Task: estimate the ωB97M-V//ωB97X-D3(BJ) result for gaseous WOF2 (name: difluorooxotungsten).
Answer: W 5d character of the added electron's orbital in the geometry-optimised anion 54 %, W 6s character of the added electron's orbital in the geometry-optimised anion 44 % and rms radius of the anion orbital holding the extra electron after geometry relaxation 1.7 angstrom

Task: estimate the ωB97M-V//ωB97X-D3(BJ) result for gaseous WF5(SH) (name: pentafluoro(sulfanyl)tungsten).
Answer: W 5d character of the added electron's orbital in the geometry-optimised anion 68 %, F 2p character of the added electron's orbital in the geometry-optimised anion 22 %, share of the attached electron's orbital in the relaxed anion not accounted for by the isolated atoms' occupied shells 6 % and rms radius of the anion orbital holding the extra electron after geometry relaxation 1.4 angstrom

Q: What does ωB97M-V//ωB97X-D3(BJ) give for gaseous WO2(OMe)2 (name: dimethoxodioxotungsten)?
A: The W 5d character of the added electron's orbital in the geometry-optimised anion is 64 %, the O 2p character of the added electron's orbital in the geometry-optimised anion is 18 %, the W 6s character of the added electron's orbital in the geometry-optimised anion is 10 %, the share of the attached electron's orbital in the relaxed anion not accounted for by the isolated atoms' occupied shells is 4 % and the rms radius of the anion orbital holding the extra electron after geometry relaxation is 1.6 angstrom.

Task: estimate the ωB97M-V//ωB97X-D3(BJ) result for gaseous W(NH2)3 (name: triamidotungsten).
Answer: W 5d character of the added electron's orbital in the geometry-optimised anion 40 %, W 6s character of the added electron's orbital in the geometry-optimised anion 36 %, share of the attached electron's orbital in the relaxed anion not accounted for by the isolated atoms' occupied shells 17 % and rms radius of the anion orbital holding the extra electron after geometry relaxation 2.8 angstrom

Q: What does ωB97M-V//ωB97X-D3(BJ) give for gaseous WCl3Br (name: bromotrichlorotungsten)?
A: The W 5d character of the added electron's orbital in the geometry-optimised anion is 70 %, the Cl 3p character of the added electron's orbital in the geometry-optimised anion is 17 %, the Br 4p character of the added electron's orbital in the geometry-optimised anion is 7 %, the share of the attached electron's orbital in the relaxed anion not accounted for by the isolated atoms' occupied shells is 4 % and the rms radius of the anion orbital holding the extra electron after geometry relaxation is 1.7 angstrom.

Q: What does ωB97M-V//ωB97X-D3(BJ) give for gaseous WBr5 (name: tungsten pentabromide)?
A: The W 5d character of the added electron's orbital in the geometry-optimised anion is 67 %, the Br 4p character of the added electron's orbital in the geometry-optimised anion is 31 % and the rms radius of the anion orbital holding the extra electron after geometry relaxation is 1.8 angstrom.

Task: estimate the ωB97M-V//ωB97X-D3(BJ) result for gaseous W(NMe2) (name: (dimethylamido)tungsten).
Answer: W 5d character of the added electron's orbital in the geometry-optimised anion 67 %, N 2p character of the added electron's orbital in the geometry-optimised anion 18 %, H 1s character of the added electron's orbital in the geometry-optimised anion 4 %, share of the attached electron's orbital in the relaxed anion not accounted for by the isolated atoms' occupied shells 12 % and rms radius of the anion orbital holding the extra electron after geometry relaxation 1.9 angstrom

Task: estimate the ωB97M-V//ωB97X-D3(BJ) result for gaseous WCp(CO)2 (name: dicarbonyl(cyclopentadienyl)tungsten) (remark: a ground state's spin is unsure).
Answer: W 5d character of the added electron's orbital in the geometry-optimised anion 69 %, C 2p character of the added electron's orbital in the geometry-optimised anion 18 %, O 2p character of the added electron's orbital in the geometry-optimised anion 11 % and rms radius of the anion orbital holding the extra electron after geometry relaxation 1.8 angstrom

Q: What does ωB97M-V//ωB97X-D3(BJ) give for gaseous WF4 (name: tungsten tetrafluoride)?
A: The W 5d character of the added electron's orbital in the geometry-optimised anion is 79 %, the F 2p character of the added electron's orbital in the geometry-optimised anion is 15 % and the rms radius of the anion orbital holding the extra electron after geometry relaxation is 1.3 angstrom.